Calculated properties

Mg₃BrCl₅, two-dimensional structure / PET-MAD-S 1.6 (machine-learned potential) (remark: doubtful: the cell and its end members may not have kept one structure) / energy of mixing from MgCl2 and MgBr2 as such sheets 1.095 meV/atom